Simulation summary

t-HfO2(101) surface (film 14.6 angstroms in thickness) was studied in HSE, where its surface energy σ equals 1.21 J/m^2.
orthorhombic Zr2Ti4NbN7 (space group Immm) was studied in GGA-PBEsol, where its near-Fermi-level density of states (DOS, window half-width ≈ 0.4 eV) equals 0.407 states/eV per atom.
Within LDA, Bi2WO6 (space group C2/m) is found to have a computed band gap of 1.90 eV.
Within GGA-PBEsol, trigonal RbNiInCl6 (space group P312) is found to have a heat of formation of -1.21 eV/atom.
In the lab, undoped ZnTe (cubic, F-43m) shows a band gap of 2.26 eV (300 K). A Ca atom occupying a Zn lattice site in zinc-blende ZnTe (1 out of 16) was studied in GW (G0W0@r2SCAN), where its computed width of the largest electronic gap close to EF equals 2.328 eV and its computed E_LUMO − E_HOMO equals 2.328 eV.
trigonal CdHgZnTe3(11-20) surface (space group P3m1) (film 4.5 angstroms in thickness) was studied in HSE06@PBE, where its EA equals 3.25 eV.
monoclinic SiSn(100) surface (space group C2) (13.2 Å film with H-terminated surfaces) was studied in GGA-PBEsol, where its EA equals 3.61 eV.
Within GGA-PBEsol, monoclinic NiTi(001) surface (space group P21/m) (film 4.6 angstroms in thickness) is found to have a work function Φ of 3.85 eV.
Within SG4, monoclinic Sc6As2SeS (space group Pm) is found to have a heat of formation of -1.30 eV/atom.
Ti3CuPt2 (space group P4/mmm) was studied in GGA-PBEsol, where its second-order elastic constant C33 equals 267.2 GPa, its second-order elastic constant C44 equals 108.8 GPa, its Poisson's ratio (Hill) equals 0.324, its longitudinal acoustic velocity (polycrystalline average) equals 5.053 km/s, its vt (polycrystal) equals 2.577 km/s and its Debye characteristic temperature from elastic data equals 351.8 K.
Within GGA-PBEsol, the (0001) surface of CrPd3Cu3 (space group P63/m) (4.4 Å film) (remark: not the ground state) is found to have a surface energy σ of 1.61 J/m^2.
A Sb atom occupying an As lattice site in orthorhombic Al3BP3As (space group Pmm2) (1 out of 4) was studied in r2SCAN+D3(BJ), where its ΔE_sub equals 1.47 eV.
Within vdW-DF2, the (10-10) surface of ScGaAl2O6 (space group P-3m1) (10.9 Å film) is found to have an EA of 3.91 eV.
Within rVV10, a neutral missing Se atom in hexagonal SnSSe (space group P63mc) (calculated in a cell of 24 atoms) is found to have a computed E_LUMO − E_HOMO of 0.147 eV.
Within PBEsol+D3, a neutral S-on-Sb antisite defect (site 2 of 2) in monoclinic Bi2Sb2STe5 (space group Cm) (calculated in a cell of 30 atoms) (remark: doubtful: the moment doesn't fit the electron count, so bands are partly filled on this k-mesh) is found to have a total magnetization of the cell of 0.603 μB and a largest local magnetic moment (spin contribution) of 0.121 μB.
A neutral Sn-on-Bi antisite defect (site 1 of 2) in tetragonal In12SnBi3 (space group P4/mmm) (calculated in a cell of 32 atoms) was studied in GGA-PBEsol (remark: doubtful), where its near-Fermi-level density of states (DOS, window half-width ≈ 0.4 eV) equals 0.468 states/eV per atom.